Calculated properties

HSE06 on r²SCAN geometries predicts that interstitial H at the C core of the 90° Shockley partial in SiC (space group F-43m) (Burgers vector 1/6⟨112⟩, line along ⟨110⟩, glide plane (111), core structure: glide set, with the double-period reconstruction, one defect per 12.3 Å of line) (remark: the same calculation in r2SCAN missed its lab check in Si) has an Eb to the dislocation (Eb > 0 attractive), EF at midgap, q_core = 0, q_bulk = +1 of 1.25 eV, an Eb to the dislocation (q = +1, Eb > 0 attractive) of 1.22 eV and an Eb to the dislocation (q = -1, Eb > 0 attractive) of 1.54 eV.

r²SCAN+rVV10 predicts that a shorted MFM stack of RuAl(110)/o-Hf0.5Zr0.5O2(001) (Pca21)/RuAl(110) (8-cation-plane ordered film, CsCl-type RuAl strained to the film lattice, abrupt single-domain model, cubic fluorite as the zero of polarization, 1/2 H added for every outermost cation at the top interface, P directed toward it) (remark: not checked against measurements) has an E⊥ in the film (normal to the film plane, negative if opposing P) of 1.5 MV/cm.

GGA-PBEsol gives polar orthorhombic (Pca21) Hf0.5Zr0.5O2 with Ca on 3.12% of the cation sites and Ta on 6.25% of the cation sites (stress-free, one quasi-random Zr15Hf14Ta2CaO64 cell, lowest unconstrained path found for polarization reversal in 32 formula units) (remark: not checked against measurements) a barrier height for polarization switching of 51.0 meV per formula unit.

HSE06 gives oxygen interstitial near the heterointerface of an amorphous HfO2 film on amorphous Al2O3 (0.1 Å from interface 2 inside amorphous Al2O3, coordinated by 1 Al + 2 Hf + 1 O in the 0 charge state and by 1 Al + 2 Hf in the -2 state) (remark: one site in one model; a metastable level; not converged with the cell's size; this method missed its lab check) an E(0/-1) − EV, with EV of amorphous HfO2 of 1.98 eV, a separation between the amorphous HfO2 conduction-band edge and the 0/-1 trap level, EC − Et of 3.58 eV, an E(0/-1) − EV, with EV of amorphous Al2O3 of 1.74 eV, a separation between the amorphous Al2O3 conduction-band edge and the 0/-1 trap level, EC − Et of 3.70 eV, an E(-1/-2) − EV, with EV of amorphous HfO2 of 1.41 eV and a separation between the amorphous HfO2 conduction-band edge and the -1/-2 trap level, EC − Et of 4.14 eV.

HSE06 predicts that a complex of a Ti-for-Mg substitution and an Al-for-Mg substitution in magnesium monoxide (space group Fm-3m) (charge 0, spin 3/2, about C2v symmetry, nucleus: Ti with 6 O at 2.23 to 2.24 Å, part of the defect and with the most spin) (remark: transition-metal guests' couplings missed their lab check; much of the isotropic part may be the PAW potential's error; the orbital term is left out, and may be large) has an isotropic HFCC of titanium-47 of 25.9 MHz.

r²SCAN+rVV10 predicts that layered hexagonal (held flat) ZnO with Be on 25% of the cation sites (clamped to the wurtzite phase's (0001) plane at +1% biaxial strain, one quasi-random Zn36Be12O48 cell) (remark: not checked against measurements) has an energy difference from the wurtzite film, E − E_film(wurtzite) of 206.1 meV per formula unit.

r²SCAN molecular dynamics predicts that one impact of a neutral 25 eV Ar atom on HF-treated α-cristobalite SiO2(101), 4.9 single silanols and 2.5 added HF per nm² (target at 0 K, bombarded at normal incidence, line of incidence 1.30 Å from O (1.1 Å below the surface) and 0.26 Å from Si (2.1 Å below), depth zero at the highest host atom, negative on the vacuum side) (remark: one trajectory, not a mean) has a projectile kinetic energy at 38.7 fs of 11.25 eV, a projectile kinetic energy at 44.7 fs of 3.45 eV, a projectile kinetic energy at 80.7 fs of 1.51 eV, a projectile kinetic energy at 101.7 fs of 1.92 eV, a projectile kinetic energy at 121.2 fs of 2.08 eV and a projectile kinetic energy at 160.2 fs of 2.16 eV.

r²SCAN on HSE06 geometries predicts that a Ni-for-Al substitution in wurtzite aluminium nitride (charge -2, spin 1/2, about Cs symmetry, nucleus: Al with 4 N at 1.82 to 1.93 Å, 3.05 Å from the atom with the most spin) has a ²⁷Al nuclear quadrupole coupling constant (NQCC) of -7.27 MHz and a spin density integrated over the atom's Voronoi cell of 0.001 electrons.